PBE+D3(BJ) run on BiSbSeTe2 (space group R3m), 2D sheet, 2 layers (remark: doubtful) finished: electron affinity χ = 4.4 eV
PBE run on In2GaPAs2 (space group P3m1), (11-20) surface, 8.4 Å film finished: electron affinity χ = 4.0 eV